First-principles data

At the AM05 level, the (11-20) surface of Mg2Pb3S3Se2 (R3m) (film thickness 8.1 Å) (remark: doubtful: the cells may differ in a second way, such as a distortion that only some of them made, so their differences needn't come from the stated change) shows an ionization potential (IP) of 4.92 eV. According to r2SCAN, Y substituting for La in LaRhBN (P4/nmm) (1 in 8) has an electronic density of states near the Fermi level (within about 0.4 eV) of 0.191 states/eV per atom. At the HSE06 level, Ga replacing In (site 1 of 2) in MgIn2HfO6 (R3) (substitution level 1/8) shows a calculated largest Eg near the Fermi energy of 4.299 eV and a calculated energy gap between occupied and unoccupied states of 4.299 eV. According to r2SCAN+rVV10, InBi2 (P6/mmm) (remark: doubtful) has an electronic density of states near the Fermi level (within about 0.4 eV) of 0.520 states/eV per atom. According to r2SCAN, a neutral B interstitial in InAl2B3N6 (Cm) (36-atom supercell) has a net magnetic moment of the simulation cell (spin only) of 1 μB and a max. atomic spin moment ms of 0.166 μB. According to PET-OMat-S (machine-learned potential), Y4Ag3Zn (P4/mmm) (remark: without LO-TO splitting) has a highest optical phonon frequency at Γ of 142 cm⁻¹. According to PET-OMat-S (machine-learned potential), a neutral Te vacancy in CoTeBr (Cm) (36-atom supercell, referenced to the pure elements) (remark: doubtful: it includes the strain energy of another functional's geometry) has an energy of formation of 2.05 eV. According to r2SCAN, a sheet of GdTe3 (remark: doubtful) has a spin polarization near EF of 2.14 %. At the LDA level, a neutral Zn interstitial in YNiZnSi2 (I-4m2) (25-atom supercell) shows an electronic density of states near the Fermi level (within about 0.4 eV) of 0.239 states/eV per atom. According to r2SCAN, neutral antisite In on the As sublattice (site 2 of 3) in InGa7P5As3 (Cm) (32-atom supercell, referenced to the pure elements) (remark: doubtful) has an energy of formation of 2.47 eV. At the HISS+SOC level, a two-dimensional structure of ordered MoS0.6Se1.4 (Cm) (layer number N = 1) shows a calculated electronic band gap of 1.90 eV. According to LDA, Cu2ZrSTe2 (C2/m) (remark: doubtful: the gap is so narrow that the bands may be inverted) has an orientationally averaged effective hole mass (harmonic average) of 0.298 m₀.